Calculated properties

We ran r2SCAN on hexagonal Mg2Ir3Zn (P63/mmc) and found that its calculated Eg^SOC is 0.00 eV.
We ran r2SCAN on hexagonal Er5NiPb3 (P63/mcm) (remark: 4f levels left out) and found that its calculated Eg^SOC is 0.00 eV.
When Cs3Ag2I7 (I4/mmm) is calculated with HSE06, the calculated Eg^SOC is 0.00 eV.
We ran r2SCAN on tetragonal Li4Pt2PbSn (P-4m2) and found that its calculated Eg^SOC is 0.00 eV.
We ran HSE06 on trigonal MgCd7O8 (P3m1) and found that its calculated Eg^SOC is 1.44 eV.
We ran r2SCAN on orthorhombic ScHf2Fe (Cmcm) and found that its calculated Eg^SOC is 0.00 eV.
We ran r2SCAN on orthorhombic ScAu6Zn6 (Immm) and found that its calculated Eg^SOC is 0.00 eV.
When monoclinic La4PtSeS2 (P2/m) is calculated with r²SCAN+rVV10, the calculated Eg^SOC is 0.00 eV.
When orthorhombic CaAuSn (Pnma) is calculated with r2SCAN, the calculated Eg^SOC is 0.00 eV.
When orthorhombic HfNb2Mo2 (Cmcm) is calculated with r2SCAN, the calculated Eg^SOC is 0.00 eV.
When tetragonal LaW8O24 (I4/mmm) is calculated with r²SCAN+U, the calculated Eg^SOC is 0.00 eV.
When orthorhombic LaScPt2 (Amm2) is calculated with r2SCAN, the calculated Eg^SOC is 0.00 eV.
When cubic HfTiCr4 (F-43m) is calculated with r2SCAN, the calculated Eg^SOC is 0.00 eV.
When monoclinic GeTeSe (C2/m) is calculated with HSE06, the calculated Eg^SOC is 0.00 eV.
We ran r2SCAN on cubic Ag4InBi (F-43m) and found that its calculated Eg^SOC is 0.00 eV.
When hexagonal URhGa (P-62m) is calculated with r2SCAN, the calculated Eg^SOC is 0.00 eV. In experiments on it, the band gap is 0 eV (ZrNiAl type, a metal, no gap).
We ran r2SCAN on tetragonal HfRh5Ge (P4/mmm) and found that its calculated Eg^SOC is 0.00 eV.
When tetragonal MgHf2Ir2 (P4/mbm) is calculated with r2SCAN, the calculated Eg^SOC is 0.00 eV.
We ran r²SCAN+rVV10 on monoclinic TaNb2Te6 (C2/m) and found that its calculated Eg^SOC is 0.00 eV.
When Sc3TaN4 (Cmmm) is calculated with HSE06, the calculated Eg^SOC is 0.00 eV.
When tetragonal La4Cu4O4SeS3 (P4mm) is calculated with HSE06, the calculated Eg^SOC is 2.84 eV.
We ran r2SCAN on hexagonal Y3RhAu2In3 (P-62m) and found that its calculated Eg^SOC is 0.00 eV.
When monoclinic PdAu3Zn6 (P21/m) is calculated with r2SCAN, the calculated Eg^SOC is 0.00 eV.
When tetragonal Ta5Nb4Pd (P4/mmm) is calculated with r2SCAN, the calculated Eg^SOC is 0.00 eV.
We ran r2SCAN on hexagonal Y3RuAl3Sn2 (P-62m) and found that its calculated Eg^SOC is 0.00 eV.
When cubic TiTaFeRu (F-43m) is calculated with r2SCAN, the calculated Eg^SOC is 0.00 eV.
When rhombohedral LaMgPt4Al2 (R-3m) is calculated with r2SCAN, the calculated Eg^SOC is 0.00 eV.
We ran r²SCAN+rVV10 on GaBi3 (Pm-3m) and found that its calculated Eg^SOC is 0.00 eV.
We ran r2SCAN on Hf3Rh4Zn (R-3m) and found that its calculated Eg^SOC is 0.00 eV.
We ran r²SCAN+rVV10 on HgTlPbAs (P3m1) and found that its calculated Eg^SOC is 0.00 eV.
We ran r2SCAN on Ir3Zn (C2/m) and found that its calculated Eg^SOC is 0.00 eV.
When hexagonal SnTa3Se6 (P63/mcm) is calculated with HSE06, the calculated Eg^SOC is 0.00 eV.